First-principles data

Compound  Space group  System  Theory  Result
PtGe₂  Pnnm, #58  -  PBEsol  electronic density of states near the Fermi level (within about 0.2 eV) 0.341 states/eV per atom
Sr2HfRuO6  I4/m  (100) surface, 5.6 Å film  PBEsol  E_vac − E_CBM 3.94 eV